Simulation summary

[PBEsol] WMn (Pm-3m, #221) (remark: not the ground state): density of states within about 0.2 eV of the Fermi energy = 1.504 states/eV per atom, mean Fermi speed = 2.886 10⁵ m/s, spin polarization ratio near the Fermi energy = 53.95 %, highest spin magnetic moment among all atomic sites = 0.625 μ_B, energy relative to the Cmmm phase = -14.98 meV/atom
[PBE] Au₂In (P6₃/mmc, #194): volume per atom = 19.7 Å³ per atom
[LDA] GaAlNP (P3m1, #156), +2% biaxial strain in the (0001) plane, other dimensions held (remark: without LO-TO splitting): ω_max(Γ) = 544 cm^-1
[PBEsol] ordered CdSe₀.₂Te₀.₈ (I4/mmm, #139), +1% uniaxial strain along [110]: mean transverse strain ε_trans = -0.245 %
[PBE] In₂NAs (P3m1, #156), -1.5% biaxial strain in the (0001) plane: unit-cell parameter a = 3.878 Å, cell length c = 20.03 Å, ρ_calc = 6.083 g/cc, nearest-neighbor distance averaged over all atoms = 2.330 Å, shortest In–X distance (X in the first shell) = 2.178 Å, longest In–X distance (X = first-shell neighbor) = 2.630 Å
[HSE06@PBE] NaInCl4 (R-3m): theoretical smallest direct gap = 3.641 eV
[vdW-DF-cx] YCuF₂Cl₂ (P4mm, #99): average electron effective mass = 0.41 m₀
[PBE] Ga₃As₂Bi (I-4m2, #119): elastic stiffness coefficient c44 = 33.82 GPa, Poisson's ratio ν_H in the Hill approximation = 0.260, v_L (polycrystal) = 3.850 km s⁻¹, v_t (polycrystal) = 2.192 km s⁻¹, Debye temperature from elastic wave velocities = 242.4 K
[MACE-MPA-0 (machine-learned potential)] ordered Ta₀.₅Nb₀.₅C (P-6m2, #187): isotropic shear modulus μ (Hill approximation) = 77.39 GPa, VRH-averaged elastic modulus E = 212.9 GPa
[PBE] In2Al2NSb3 (R3m): formation energy = 0.09 eV per atom
[PBE+U] Cr₃Nb₅VO₂₁ (Cm, #8): formation energy = -2.60 eV per atom
[PBE] ZrNb₃C₄ (R-3m, #166), +1.5% biaxial strain in the (0001) plane: unit-cell parameter a = 3.254 Å, cell length c = 31.14 Å, ρ_calc = 7.291 g/cc, nearest-neighbor distance averaged over all atoms = 2.274 Å, shortest Nb–X distance (X in the first shell) = 2.264 Å, longest Nb–X distance (X = first-shell neighbor) = 2.269 Å
[PBEsol] TeSe (P1, #1), P1 order with 33% unlike pairs: formation energy = 0.01 eV per atom
[PBEsol] In₄CN₃ (Pm-3m, #221): formation energy = 0.49 eV per atom
[PBE] ordered Sn₀.₅Si₀.₅O₂ (Pmmm, #47), at 5 GPa: unit-cell parameter a = 2.961 Å, length of lattice vector b = 6.371 Å, cell length c = 6.484 Å, ρ_calc = 5.723 g/cc, nearest-neighbor distance averaged over all atoms = 1.881 Å, shortest Sn–X distance (X in the first shell) = 1.952 Å
[r2SCAN] KBiHf2O6 (P4/mmm) (remark: doubtful): harmonic average of the effective mass of holes over crystal directions = 1.722 m₀
[GLLB-SC] ordered Cd₀.₇₅Zn₀.₂₅Se₀.₅Te₀.₅ (Cm, #8), -2% uniaxial strain along [001]: harmonic average of the effective mass of holes over crystal directions = 0.224 m₀
[r2SCAN] AlOCl, 2D form: VBM depth below vacuum = 8.24 eV
[PBEsol] Cs2AgBiBr6 (P4/mmm), P4/mmm order with 33% unlike pairs: energy relative to the ordered Fm-3m structure = 53.04 meV/atom
[PBE] Sn (Ia-3, #206): density of states within about 0.2 eV of the Fermi energy = 0.286 states/eV per atom
[HSE06] ordered SnNCl₀.₇₅Br₀.₂₅, 2D form, on the lattice of Ti4N4Cl3Br (remark: doubtful): VBM depth below vacuum = 6.53 eV
[PBE+D3(BJ)] ordered GaSe₀.₁₂₅S₀.₈₇₅ (P3m1, #156) (remark: doubtful): average electron effective mass = 0.64 m₀
[vdW-DF-cx] ordered ScIn₀.₅Ga₀.₅Se₃ (R3, #146): harmonic average of the effective mass of holes over crystal directions = 0.791 m₀, isotropic shear modulus μ (Hill approximation) = 22.00 GPa, VRH-averaged elastic modulus E = 59.62 GPa, elastic stiffness coefficient c11 = 100.4 GPa, elastic stiffness coefficient c12 = 58.39 GPa
[PBE+D3] PbHg₄S₅ (Imm2, #44), +2% biaxial strain in the (100) plane, other dimensions held: theoretical smallest direct gap = 0.794 eV
[PET-OMAD-S (machine-learned potential)] Ba2TiVS6 (P-3m1): volume per atom = 21.3 Å³ per atom
[PBEsol] CsCl-type MgAu: unit-cell parameter a = 3.259 Å, ρ_calc = 10.62 g/cc, nearest-neighbor distance averaged over all atoms = 2.822 Å; vs expt.: a = 3.266 Å (CsCl type (B2))
[PBE] CaGe₂ (R-3m, #166), on the lattice of CaSi2: DOS(E_F) = 0.156 states/eV per atom
[PBE] Ta₄Fe₃Ni₉ (P-6m2, #187): net spin moment = 0.09 Bohr magnetons per atom
[PBEsol] Mg3Sb2 (P-3m1), +1.6% uniaxial strain along [0001]: frequency of the lowest Γ-point optical mode (negative values denote imaginary frequencies) = 74.48 cm^-1
[PET-OMat-S (machine-learned potential)] SnSi4 (R-3m), -2.4% biaxial strain in the (10-10) plane: elastic strain energy = 12.79 meV/atom, average in-plane stress (tensile positive) = -3.752 GPa
[PET-MAD-S 1.6+D3(BJ) (machine-learned potential)] cinnabar (HgS) (P3221): elastic stiffness coefficient c44 = 18.44 GPa, Poisson's ratio ν_H in the Hill approximation = 0.285; vs expt.: C44 21.4 GPa (α (cinnabar), single crystal, constant electric field)
[PBEsol] ordered Mg₀.₂₅Zn₀.₇₅S (P3m1, #156), +1.5% biaxial strain in the (0001) plane, other dimensions held: frequency of the lowest Γ-point optical mode (negative values denote imaginary frequencies) = 52.32 cm^-1